{"compound": "La2Cu3Sn6", "space_group": "I4mm", "method": "PET-OMat-S (machine-learned potential)", "formation energy [eV/atom]": -0.4}
{"compound": "Hf6IrCo", "space_group": "I4/mmm", "method": "LDA (VWN)", "net magnetic moment [μB/atom]": 0.0}
{"compound": "Ag8Ga", "space_group": "I4/mmm", "method": "PET-OMat-S (machine-learned potential)", "volume [Å³/atom]": 18}
{"compound": "Cd3Mg4SSe6", "space_group": "Cm", "method": "HSE06", "computed smallest direct gap [eV]": 2.559}
{"compound": "Ni5AlSe2", "space_group": "I4/mmm", "system": "+2.25% biaxial strain in the (001) plane", "method": "r2SCAN+rVV10", "density of states within about 0.2 eV of the Fermi level [states/eV per atom]": 0.556, "energy relative to the unstrained cell [meV/atom]": 6.162, "mean in-plane stress, positive in tension [GPa]": 3.009}
{"compound": "ordered Si0.375Ge0.625O2", "space_group": "P1", "method": "r2SCAN", "lattice constant a [Å]": 7.285, "lattice constant b [Å]": 7.343, "lattice constant c [Å]": 7.409, "density [g/cm³]": 3.869, "mean distance to the nearest neighbour [Å]": 1.662, "shortest distance from Si to its first shell of neighbours [Å]": 1.607}
{"compound": "KAg2PCl6", "space_group": "R3", "system": "+3% biaxial strain in the (0001) plane", "method": "HSE06", "mean electron effective mass [m_e]": 0.90}
{"compound": "HfZr2S3Se3", "space_group": "Cm", "system": "(001)-plane biaxial strain: +1.6%, cell clamped out of plane", "method": "rev-vdW-DF2", "remark": "doubtful", "mean electron effective mass [m_e]": 0.64}